DFT results

Compound  Symmetry  Case  Method  Result
tetragonal SrC$_{2}$  -  under uniaxial strain of +1.5% in the [110] direction  PBE  strain-induced change in total energy 0.643 meV per atom; uniaxial stress (tension positive) 1.178 GPa
InScN$_{2}$  No. 12  (001) biaxial strain, ε = +0.8%  PET-MAD-S 1.6 (machine-learned potential)  strain-induced change in total energy 1.704 meV per atom; mean in-plane stress σ$_{∥}$ (positive = tensile) 2.827 GPa